DFT results

GFN1-xTB (tight binding) gives tetragonal ordered In0.6Ga0.4N (I-4m2) an elastic constant C44 of 46.06 GPa, a Poisson's ratio (Hill average) of 0.311, a Vickers hardness (empirical estimate) of 5.593 GPa, a longitudinal speed of sound in a polycrystal of 4.735 km/s, a transverse speed of sound in a polycrystal of 2.482 km/s and an elastic Debye temperature of 332.9 K.

PET-OMat-S (machine-learned potential) predicts that rhombohedral KRhTe2 (R-3m) has an elastic constant C44 of 15.83 GPa, a Poisson's ratio (Hill average) of 0.296, a longitudinal speed of sound in a polycrystal of 3.388 km/s, a transverse speed of sound in a polycrystal of 1.825 km/s and an elastic Debye temperature of 197.8 K.

MACE-MPA-0 (machine-learned potential) predicts that rhombohedral WAg5 (R32) has an elastic constant C44 of 32.56 GPa, a Poisson's ratio (Hill average) of 0.330, a longitudinal speed of sound in a polycrystal of 3.874 km/s, a transverse speed of sound in a polycrystal of 1.951 km/s and an elastic Debye temperature of 251.2 K.

MACE-MPA-0 (machine-learned potential) gives tetragonal BaMg2Cu2 (I4/mmm) an elastic constant C44 of 22.66 GPa, a Poisson's ratio (Hill average) of 0.288, a longitudinal speed of sound in a polycrystal of 3.664 km/s, a transverse speed of sound in a polycrystal of 2.000 km/s and an elastic Debye temperature of 230.3 K.

MACE-MPA-0 (machine-learned potential) gives Sc2ZrAlC (P4/mmm) an elastic constant C44 of 84.24 GPa, a Poisson's ratio (Hill average) of 0.192, a longitudinal speed of sound in a polycrystal of 7.286 km/s, a transverse speed of sound in a polycrystal of 4.497 km/s and an elastic Debye temperature of 561.9 K.

MACE-MPA-0 (machine-learned potential) predicts that tetragonal Cs2NaAuO (P4/mmm) has an elastic constant C44 of 7.46 GPa, a Poisson's ratio (Hill average) of 0.277, a longitudinal speed of sound in a polycrystal of 2.394 km/s, a transverse speed of sound in a polycrystal of 1.329 km/s and an elastic Debye temperature of 137.6 K.

PET-OMat-S (machine-learned potential) predicts that hexagonal Ta3Ti2CN4 (P-6m2) has an elastic constant C44 of 86.95 GPa, a Poisson's ratio (Hill average) of 0.276, a longitudinal speed of sound in a polycrystal of 6.627 km/s, a transverse speed of sound in a polycrystal of 3.684 km/s and an elastic Debye temperature of 554.4 K.

PET-OMAD-S (machine-learned potential) predicts that rhombohedral CuGePS (R3m) has an elastic constant C44 of 34.34 GPa, a Poisson's ratio (Hill average) of 0.310, a longitudinal speed of sound in a polycrystal of 5.455 km/s, a transverse speed of sound in a polycrystal of 2.861 km/s and an elastic Debye temperature of 360.5 K.

EAM (force field) gives rhombohedral Ti2PtAl3 (R-3m) (remark: doubtful: it relaxed to a cell whose proportions differ from the given one's by over 8%) an elastic constant C44 of 28.66 GPa, a Poisson's ratio (Hill average) of 0.375, a longitudinal speed of sound in a polycrystal of 4.611 km/s, a transverse speed of sound in a polycrystal of 2.065 km/s and an elastic Debye temperature of 271.6 K.

PBEsol predicts that hexagonal BaPtTe (P63/mmc) has an elastic constant C44 of 27.61 GPa, a Poisson's ratio (Hill average) of 0.312, a longitudinal speed of sound in a polycrystal of 3.363 km/s, a transverse speed of sound in a polycrystal of 1.759 km/s and an elastic Debye temperature of 192.2 K.

PET-OMAD-S (machine-learned potential) predicts that rhombohedral RbNa2YCl6 (R3) has an elastic constant C44 of 7.31 GPa, a Poisson's ratio (Hill average) of 0.334, a longitudinal speed of sound in a polycrystal of 3.164 km/s, a transverse speed of sound in a polycrystal of 1.581 km/s and an elastic Debye temperature of 172.6 K.

MACE-MPA-0 (machine-learned potential) gives tetragonal ordered WGe0.25Si1.75 (P4mm) an elastic constant C44 of 175.9 GPa, a Poisson's ratio (Hill average) of 0.233, a longitudinal speed of sound in a polycrystal of 7.362 km/s, a transverse speed of sound in a polycrystal of 4.346 km/s and an elastic Debye temperature of 599.0 K.

MACE-MPA-0 (machine-learned potential) predicts that rhombohedral YNb3Al8 (R3m) has an elastic constant C44 of 83.05 GPa, a Poisson's ratio (Hill average) of 0.262, a longitudinal speed of sound in a polycrystal of 7.378 km/s, a transverse speed of sound in a polycrystal of 4.189 km/s and an elastic Debye temperature of 539.5 K.

MACE-MPA-0 (machine-learned potential) gives Sc2NiAl8 (P4/mmm) an elastic constant C44 of 73.80 GPa, a Poisson's ratio (Hill average) of 0.231, a longitudinal speed of sound in a polycrystal of 7.605 km/s, a transverse speed of sound in a polycrystal of 4.498 km/s and an elastic Debye temperature of 581.9 K.

PET-MAD-S 1.6 (machine-learned potential) predicts that rhombohedral BaRhZn2 (R3m) has an elastic constant C44 of 11.01 GPa, a Poisson's ratio (Hill average) of 0.328, a longitudinal speed of sound in a polycrystal of 3.530 km/s, a transverse speed of sound in a polycrystal of 1.786 km/s and an elastic Debye temperature of 208.2 K.

PBEsol gives trigonal PbSn2Se3 (P-3m1) an elastic constant C44 of 50.05 GPa, a Poisson's ratio (Hill average) of 0.259, a longitudinal speed of sound in a polycrystal of 3.729 km/s, a transverse speed of sound in a polycrystal of 2.128 km/s and an elastic Debye temperature of 234.6 K.

EAM (force field) gives hexagonal Ta4Pt3 (P6/mmm) an elastic constant C44 of 33.61 GPa, a Poisson's ratio (Hill average) of 0.377, a longitudinal speed of sound in a polycrystal of 3.729 km/s, a transverse speed of sound in a polycrystal of 1.656 km/s and an elastic Debye temperature of 214.7 K.

MACE-MPA-0 (machine-learned potential) predicts that tetragonal Hf4AlPb (I422) has an elastic constant C44 of 49.85 GPa, a Poisson's ratio (Hill average) of 0.344, a longitudinal speed of sound in a polycrystal of 3.683 km/s, a transverse speed of sound in a polycrystal of 1.798 km/s and an elastic Debye temperature of 215.7 K.

PBEsol predicts that tetragonal Sr2RuZnO6 (I4/m) has an elastic constant C44 of -13.40 GPa and a largest spin moment on one atom of 1.058 μB.

PBEsol predicts that Cd3Zn3S5Te (P3m1) has an elastic constant C44 of 13.85 GPa, a Poisson's ratio (Hill average) of 0.359, a longitudinal speed of sound in a polycrystal of 4.212 km/s, a transverse speed of sound in a polycrystal of 1.975 km/s and an elastic Debye temperature of 232.1 K.

PBEsol predicts that cubic Y2NiZn (Fm-3m) has an elastic constant C44 of 36.00 GPa, a Drude plasma energy (mean over directions) of 4.071 eV, a resistivity times mean free path, ρλ (mean over directions) of 14.91 10⁻¹⁶ Ω m², a Poisson's ratio (Hill average) of 0.304, a longitudinal speed of sound in a polycrystal of 4.533 km/s and a transverse speed of sound in a polycrystal of 2.406 km/s.

PET-OMat-S (machine-learned potential) gives hexagonal La2Cu2GeAl (P-6m2) an elastic constant C44 of 25.13 GPa, a Poisson's ratio (Hill average) of 0.348, a longitudinal speed of sound in a polycrystal of 3.967 km/s, a transverse speed of sound in a polycrystal of 1.917 km/s and an elastic Debye temperature of 226.0 K.

PBEsol predicts that cubic ZrTiMoLi (F-43m) has an elastic constant C44 of 37.17 GPa, a Drude plasma energy (mean over directions) of 4.285 eV, a resistivity times mean free path, ρλ (mean over directions) of 11.03 10⁻¹⁶ Ω m², a Poisson's ratio (Hill average) of 0.351, a longitudinal speed of sound in a polycrystal of 5.296 km/s and a transverse speed of sound in a polycrystal of 2.534 km/s.

PBEsol predicts that cubic IrPdSi (F-43m) has an elastic constant C44 of 59.29 GPa, a Poisson's ratio (Hill average) of 0.339, a longitudinal speed of sound in a polycrystal of 5.298 km/s, a transverse speed of sound in a polycrystal of 2.617 km/s and an elastic Debye temperature of 357.1 K.